{"compound": "delta-Pd₂Al₃", "system": "Cd atom occupying an Al lattice site (Cd_{Al}) (6-fold site), 1 in 18", "method": "rSCAN", "density of states within about 0.4 eV of the Fermi level [states/eV per atom]": 0.247}
{"compound": "NbMoS₄", "space_group": "Pmma, No. 51", "method": "GFN1-xTB (tight binding)", "density of states within about 0.4 eV of the Fermi level [states/eV per atom]": 0.578, "highest zone-centre vibration of the computed cell [cm⁻¹]": 369.1}
{"compound": "RuNi2Al3", "space_group": "P2/m", "method": "WC", "density of states within about 0.4 eV of the Fermi level [states/eV per atom]": 0.408}
{"compound": "BiNb₂SbS₄", "space_group": "P3̄m1, No. 164", "system": "Br atom occupying a S lattice site (Br_{S}) (site 2 of 2), 1 in 16", "method": "PBE", "remark": "doubtful", "density of states within about 0.4 eV of the Fermi level [states/eV per atom]": 0.283}
{"compound": "CsCl-type NiAl", "system": "In atom occupying an Al lattice site (In_{Al}), 1 in 16", "method": "PBEsol", "density of states within about 0.4 eV of the Fermi level [states/eV per atom]": 0.413}
{"compound": "TiZr₃SSe₇", "space_group": "P3m1, No. 156", "system": "Sb atom occupying a Se lattice site (Sb_{Se}) (site 5 of 7), 1 in 21", "method": "r2SCAN", "density of states within about 0.4 eV of the Fermi level [states/eV per atom]": 0.279}
{"compound": "BaSc₄Si₃", "space_group": "P4/mmm, No. 123", "method": "RPBE", "density of states within about 0.4 eV of the Fermi level [states/eV per atom]": 0.751}
{"compound": "GeSi₂C₂Sn", "space_group": "P3m1, No. 156", "system": "neutral Si antisite on the Ge site (Si_{Ge}) (site 2 of 2), 36-atom cell", "method": "LDA", "density of states within about 0.4 eV of the Fermi level [states/eV per atom]": 0.106}
{"compound": "Pt₂GeSi", "space_group": "Pmc2₁, No. 26", "method": "PBE", "density of states within about 0.4 eV of the Fermi level [states/eV per atom]": 0.248}
{"compound": "Nb2WMoSe8", "space_group": "Pmm2", "system": "neutral W interstitial, 24-atom cell", "method": "rev-vdW-DF2", "density of states within about 0.4 eV of the Fermi level [states/eV per atom]": 0.407}
{"compound": "HfZrTiN₃", "space_group": "P3m1, No. 156", "system": "P atom occupying a N lattice site (P_{N}) (next to 3 Hf and 3 Zr), 16.7% P", "method": "r2SCAN", "density of states within about 0.4 eV of the Fermi level [states/eV per atom]": 0.345}
{"compound": "TaMoS2Se2", "space_group": "P-6m2", "system": "As substituting for S, 1 in 8", "method": "r2SCAN", "density of states within about 0.4 eV of the Fermi level [states/eV per atom]": 0.432}
{"compound": "Sn₂S₂SeTe", "space_group": "P1, No. 1", "method": "vdW-DF2", "density of states within about 0.4 eV of the Fermi level [states/eV per atom]": 0.270}
{"compound": "Pt₁₀Tl₂AsP", "space_group": "Pmmm, No. 47", "system": "neutral native Pt interstitial (Ptᵢ), 28-atom cell", "method": "PBEsol", "density of states within about 0.4 eV of the Fermi level [states/eV per atom]": 0.363}
{"compound": "hollandite-type KIr₄O₈", "space_group": "I4/m, No. 87", "system": "F atom occupying an O lattice site (F_{O}) (site 2 of 2), 6.25% F", "method": "PW91", "density of states within about 0.4 eV of the Fermi level [states/eV per atom]": 0.474}
{"compound": "Mg6HgSn", "space_group": "P4/mmm", "system": "As substituting for Sn, 1 in 4", "method": "PW91", "density of states within about 0.4 eV of the Fermi level [states/eV per atom]": 0.361}
{"compound": "WMoN₂", "space_group": "Pmm2, No. 25", "method": "optB88-vdW", "density of states within about 0.4 eV of the Fermi level [states/eV per atom]": 0.544}
{"compound": "Ti₃CN₂", "space_group": "P3̄m1, No. 164", "system": "neutral N monovacancy (V_{N}), 24-atom cell", "method": "PBE", "density of states within about 0.4 eV of the Fermi level [states/eV per atom]": 0.378}
{"compound": "NaAlGe", "space_group": "P4/nmm", "system": "Bi substituting for Ge, 1 in 8", "method": "LDA", "density of states within about 0.4 eV of the Fermi level [states/eV per atom]": 0.185}
{"compound": "Cd₄Se₃S", "space_group": "Pm3̄m, No. 221", "system": "In atom occupying a Cd lattice site (In_{Cd}) (next to 6 Se), 25% In", "method": "r2SCAN", "density of states within about 0.4 eV of the Fermi level [states/eV per atom]": 0.132}
{"compound": "WN", "space_group": "P6₃/mmc, No. 194", "system": "Sn atom occupying a W lattice site (Sn_{W}) (site 1 of 2), 1 in 16", "method": "PBEsol", "density of states within about 0.4 eV of the Fermi level [states/eV per atom]": 0.371}
{"compound": "Cu7Ni5Al4", "space_group": "P-43m", "method": "r2SCAN", "density of states within about 0.4 eV of the Fermi level [states/eV per atom]": 0.412, "energy of mixing from Cu3Al and Ni3Al in the Fm-3m structure [meV/atom]": -40.53}
{"compound": "InAlAs2", "space_group": "P-3m1", "system": "Sn substituting for As, 25% Sn", "method": "WC", "density of states within about 0.4 eV of the Fermi level [states/eV per atom]": 0.348}
{"compound": "SiSn", "space_group": "R3m, No. 160", "system": "P atom occupying a Si lattice site (P_{Si}) (next to 4 Sn), 6.25% P", "method": "PBE", "density of states within about 0.4 eV of the Fermi level [states/eV per atom]": 0.191}